SbAsO$_3$ (P2$_1$/c, #14), 2D form, 1 layer by HISS → ionization energy 7.0 eV